First-principles data

With PBE0, we obtain for trirutile zinc tantalate (remark: of the electrons alone, at long wavelengths) a refractive index n of 2.15 and a birefringence of 0.0767.